yttrium iron silicide (YFe4Si2) (No. 58), (110) surface, slab: large by learned potential, on a structure that it relaxed and DFT didn't → S adsorption energy from a machine-learned potential (geometry optimized with that potential, not DFT) -2.62 eV